rocksalt cadmium(II) oxide, (001) facet, 4.7 Å thick by DFT (PBEsol) => surface energy 0.68 J/m2; vs experiment: CdO (Fm-3m): mean surface energy 0.5 J/m² (rough surface enthalpy from heat of dissolution of powder, heat of solution calorimetry)
ZrTiSe$_{2}$Te$_{2}$, neutral Se on the Te site (next to 1 Ti and 2 Zr) in a sheet, cell size N$_{atoms}$ = 36 by DFT (PBE) (remark: doubtful) => work function 4.98 eV